Simulation summary

Rb2AgAuH6 in I4/mmm, (100) surface, 5.8 Å film
functional: WC
remark: doubtful: it includes the strain energy of another functional's geometry
γ_surf: 0.2 J m⁻²

Pd6Cu2Ge in P-62m, (10-10) surface, 6.3 Å film
functional: r2SCAN
γ_surf: 1.5 J m⁻²

CaAg2ZnF8 in C2/m, (010) surface, 3.4 Å film
functional: r2SCAN
γ_surf: 0.4 J m⁻²

WYO4 in Cmmm, No. 65, (010) surface plane, 10.3 Å thin film
functional: MACE-MPA-0 (machine-learned potential)
γ_surf: 0.7 J m⁻²

CuZrF6 in C2/m, (001) surface, 4.1 Å film
functional: r²SCAN+D3(BJ)-ATM
remark: doubtful: it includes the strain energy of another functional's geometry
γ_surf: 0.3 J m⁻²

BiInMg2 in Pmmn, No. 59, (100) surface plane, 8.0 Å thin film
functional: r²SCAN+D4+SOC
γ_surf: 0.4 J m⁻²

InCu2Sc2 in P4/mbm, No. 127, (100) surface plane, 7.1 Å thin film
functional: SCAN+rVV10
remark: doubtful: it includes the strain energy of another functional's geometry
γ_surf: 1.8 J m⁻²

SnInZn in F-43m, No. 216, (110) surface plane, 18.6 Å thin film
functional: r²SCAN+rVV10
γ_surf: 0.6 J m⁻²

Ba2Ag2Sn in C2/c, (010) surface, 6.3 Å film
functional: BLYP+D3
remark: doubtful: it includes the strain energy of another functional's geometry
γ_surf: 1.0 J m⁻²

In2Se5 in I4/m, No. 87, (100) surface plane, 7.3 Å thin film
functional: PBEsol
γ_surf: 0.2 J m⁻²

Al8Rh2Fe in Immm, No. 71, (001) surface plane, 10.7 Å thin film
functional: r2SCAN
remark: not the ground state
γ_surf: 1.8 J m⁻²

NiPtSi in P4/nmm, No. 129, (100) surface plane, 12.4 Å thin film
functional: MACE-MPA-0 (machine-learned potential)
γ_surf: 1.7 J m⁻²

HfFe4Ge2 in P42/mnm, (100) surface, 6.9 Å film
functional: HSE12s
remark: doubtful: it includes the strain energy of another functional's geometry
γ_surf: 1.2 J m⁻²

MgFe2 in P63/mmc, (10-10) surface, 8.3 Å film
functional: WC
remark: doubtful: it includes the strain energy of another functional's geometry
γ_surf: 1.7 J m⁻²

Bi2ZnLa6 in P-62m, No. 189, (10-10) surface plane, 7.5 Å thin film
functional: HSE06
remark: doubtful: it includes the strain energy of another functional's geometry
γ_surf: 0.8 J m⁻²

Rh3Nb2Mg in P4/mmm, No. 123, (110) surface plane, 4.1 Å thin film
functional: BEEF-vdW
remark: doubtful: it includes the strain energy of another functional's geometry
γ_surf: 1.9 J m⁻²

V2ZnN in P63/mmc, (10-10) surface, 7.4 Å film
functional: HSE06
remark: doubtful: it includes the strain energy of another functional's geometry
γ_surf: 2.6 J m⁻²

SnFeRuZr in F-43m, No. 216, (110) surface plane, 6.7 Å thin film
functional: PBEsol
remark: doubtful
γ_surf: 2.0 J m⁻²

CdLiCsO2 in P-1, No. 2, (010) surface plane, 16.9 Å thin film
functional: r2SCAN
γ_surf: 0.6 J m⁻²

Rh5RuY6 in Cmmm, No. 65, (010) surface plane, 7.2 Å thin film
functional: HSE06
remark: doubtful: it includes the strain energy of another functional's geometry
γ_surf: 1.5 J m⁻²

Ga2Pt4HfY in P-6m2, No. 187, (11-20) surface plane, 4.3 Å thin film
functional: HSE06
remark: doubtful: it includes the strain energy of another functional's geometry
γ_surf: 1.6 J m⁻²

Bi2S2Se in Immm, No. 71, (010) surface plane, 8.3 Å thin film
functional: PET-MAD-S 1.6+D3(BJ) (machine-learned potential)
γ_surf: 0.4 J m⁻²

Rh2TaMg in I4/mmm, No. 139, (100) surface plane, 8.4 Å thin film
functional: rev-vdW-DF2
remark: doubtful: it includes the strain energy of another functional's geometry
γ_surf: 2.1 J m⁻²

Hf8C2N3 in C2/m, (100) surface, 10.5 Å film
functional: r2SCAN
γ_surf: 3.0 J m⁻²

Sn2In6Mg in P-3m1, No. 164, (10-11) surface plane, 8.2 Å thin film
functional: LDA (VWN)
remark: doubtful: it includes the strain energy of another functional's geometry
γ_surf: 0.5 J m⁻²

RuTa in Cmmm, No. 65, (100) surface plane, 12.2 Å thin film
functional: PBEsol
γ_surf: 3.3 J m⁻²

PtIrYSi2 in P4/nmm, No. 129, (100) surface plane, 10.2 Å thin film
functional: r2SCAN
γ_surf: 1.8 J m⁻²

Sn2CaS3 in I4/mmm, No. 139, (110) surface plane, 11.4 Å thin film
functional: PBEsol
γ_surf: 0.2 J m⁻²

TcSrO3 in C2/m, No. 12, (001) surface plane, 8.2 Å thin film
functional: MACE-MPA-0+D3(BJ) (machine-learned potential)
γ_surf: 1.2 J m⁻²

TaMgN2 in I4_1/amd, No. 141, (101) surface plane, 11.5 Å thin film
functional: HSEsol+SOC
remark: doubtful: it includes the strain energy of another functional's geometry
γ_surf: 2.7 J m⁻²

NiCo2Fe2 in I4mm, No. 107, (100) surface plane, 4.9 Å thin film
functional: HSE06
remark: doubtful: it includes the strain energy of another functional's geometry
γ_surf: 2.1 J m⁻²

Hg2CdSSe2 in Cmc2_1, No. 36, (100) surface plane, 6.4 Å thin film
functional: HSE06
γ_surf: 0.2 J m⁻²